Simulation summary

A (100)-oriented film of MgScZr (around 8 Å in thickness) was studied in SCAN+rVV10, where its work function equals 3.25 eV.